Simulation summary

We ran ωB97M-V//r2SCAN+rVV10 on the reaction O-H* + HfCl4 → O-HfCl3* + HCl at a full inhibitor layer of butylphosphonic acid (bound by BuPO3H2 + OH* → PC4H10O3* + H2O; 3.4 per nm²), less one molecule per cell, on amorphous TiO₂ surface with an OH density of 4.1 nm⁻² (1.46 nm² surface unit cell) (remark: not checked against measurements; one patch of a glass that a learned potential made; the reference layer relaxed to a lower form) and found that its reaction energy (from the separated reactants to the separated products) is 1.22 eV.
We ran r2SCAN-D4/SMD//B3LYP-D4 with 12 explicit outer waters on the aqueous-phase conversion of [Ca(H₂PO₄)(H₂O)₇]⁺ to [Ca(HPO₄)(H₂O)₇] with release of H⁺ (ligand, in any protonation state: phosphate) (remark: the same calculation in ωB97M-V/SMD missed its lab check; the method's mean absolute error on like measurements is 2.6 log units) and found that its pKa at 25 °C is -0.5.